Simulation summary

[transition-state theory on rev-vdW-DF2//r2SCAN+rVV10] a-SiO2 with an OH site density of 4.1 sites/nm², reaction PhCOOH → C7H5O2* + H* (by O-H scission, opening one of the surface's Si-O bonds; PhCOOH = benzoic acid), 1.45 nm² supercell, gas pressure 10 Pa (remark: this method missed its lab check on sticking probabilities; one patch of a glass that a learned potential made; the slab has a lower form; with estimated vibrations): log10 of the first-order rate constant for reaction of the adsorbed species, in s⁻¹, at 250 °C = 2.2
[r2SCAN ΔSCF on r2SCAN+rVV10 geometries] bare CoSi2(111), ending in a Si-Co-Si trilayer, S atom (bonded to H and C, and to Co of the surface) of intact adsorbed EtSH, coverage 0.91 per nm² (remark: its lab check passed, but had no case like this): S 2p3/2 core-level binding energy relative to EF (calibrated against one experimental peak) = 163.55 eV
[r2SCAN+rVV10] Si(111):H (1 H per top Si), etch step (*Si)Si(OH)3 + H2O(g) + H2O(g) → *SiH + H2O(g) + Si(OH)4(g) (H2O breaking the last Si-Si back bond, with a second H2O as the proton's relay; once the site has reacted with 2 H2O), periodic slab with a lateral area of 1.15 nm² (remark: not checked against measurements): E_coads (both molecules before reaction, negative when bound) = -1.05 eV
[DFT-r2SCAN] amorphous 3:1:2 indium-gallium-zinc oxide, O atom (bonded to 2 In and 2 Zn; 3.52 Å from the defect) at an O vacancy holding one H (charge -1; as H on metal; the missing O was bonded to 1 In, 1 Ga and 2 Zn; nearest metals Zn at 1.9 Å, Ga at 1.9 Å, Zn at 2.4 Å, In at 3.2 Å and Ga at 3.4 Å) (remark: such values missed their lab check; a learned potential made the glass; it may ionize in a larger cell; metals trap two of the electrons, and in HSE06 such forms are almost never as stable as charge +1): nuclear quadrupole coupling constant C_Q of ¹⁷O = -1.62 MHz, electric field gradient asymmetry parameter = 0.76
[r2SCAN + spin-orbit coupling] LaSn2 in Cmmm, r2SCAN structure, axes a < c < b: Fermi velocity averaged over the Fermi surface = 6.45 ×10⁵ m/s
[PBEsol ΔSCF on r2SCAN+rVV10 geometries] bare NiAl(110), Cl atom (in Cl3Ge; bonded to Ge) of reacted GeCl4 (split into Cl3Ge (on Al and Ni) and Cl (on Al and Ni)), coverage 1.08 per nm² (remark: its lab check passed, but had no case like this; other products may be lower): Cl 2p3/2 core-level binding energy relative to EF (calibrated against one experimental peak) = 198.67 eV
[optB88-vdW//rev-vdW-DF2] Cl-covered Cu(111) surface (atomic Cl adlayer), simulation cell of 0.9 nm² in the surface plane (remark: at best metastable in rev-vdW-DF2; lies above a mixture of thinner and denser layers in rev-vdW-DF2): mean formation energy per adsorbate at 11.1 per nm², against Cl2(g) = -1.21 eV
[DFT-r2SCAN] amorphous 2:3:1 indium-gallium-zinc oxide, O atom (bonded to 1 In and 2 Ga; 3.66 Å from the defect) at interstitial H (charge -1; as a hydroxyl; nearest metals Ga at 2.5 Å, Ga at 2.7 Å, In at 2.8 Å, In at 3.0 Å and Ga at 3.2 Å) (remark: such values missed their lab check; a learned potential made the glass; it may ionize in a larger cell; metals trap two of the electrons, and in HSE06 such forms are almost never as stable as charge +1): nuclear quadrupole coupling constant C_Q of ¹⁷O = 5.18 MHz, electric field gradient asymmetry parameter = 0.77